{"formula": "HfSeH2", "sg": "R3m", "xc": "LDA", "remark": "doubtful: the gap is so narrow that the bands may be inverted", "mean electron mass [electron masses]": 0.30}
{"formula": "ZnBe3S3Se", "sg": "No. 156", "xc": "PBEsol", "mean electron mass [electron masses]": 0.45}
{"formula": "InHgNaBr6", "sg": "No. 149", "xc": "TASK", "mean electron mass [electron masses]": 0.62}
{"formula": "Al5As2Sb3", "sg": "No. 44", "xc": "PBEsol", "mean electron mass [electron masses]": 0.34}
{"formula": "Lu4Se3O4", "sg": "No. 38", "xc": "PBEsol", "mean electron mass [electron masses]": 0.11}
{"formula": "Zn3Hg2SSe4", "sg": "No. 160", "xc": "HSE06", "mean electron mass [electron masses]": 0.09}
{"formula": "Ag4Au2TaNbS8", "sg": "P-4m2", "xc": "r2SCAN", "mean electron mass [electron masses]": 0.43}
{"formula": "Hg3MgS4", "sg": "P-43m", "xc": "LDA", "remark": "doubtful: the gap is so narrow that the bands may be inverted", "mean electron mass [electron masses]": 0.03}
{"formula": "AuBO2", "sg": "No. 15", "xc": "MGGAC", "mean electron mass [electron masses]": 0.77}
{"formula": "ZnPb4Se2Te3", "sg": "No. 160", "xc": "PBEsol", "remark": "doubtful: the gap is so narrow that the bands may be inverted", "mean electron mass [electron masses]": 0.17}
{"formula": "GaHg2AgSe2S2", "sg": "No. 8", "xc": "HISS", "mean electron mass [electron masses]": 0.15}
{"formula": "Co2NbTaSi2", "sg": "No. 115", "xc": "PBEsol", "mean electron mass [electron masses]": 0.22}
{"formula": "Al2GaAs3", "sg": "No. 157", "xc": "HLE17", "mean electron mass [electron masses]": 0.11}
{"formula": "ZrSc2CaO6", "sg": "No. 146", "xc": "LDA", "mean electron mass [electron masses]": 2.66}
{"formula": "SnSr2SiO6", "sg": "No. 4", "xc": "r²SCAN+rVV10", "mean electron mass [electron masses]": 0.46}
{"formula": "NbOsAs", "sg": "F-43m", "xc": "HSE06", "mean electron mass [electron masses]": 0.29}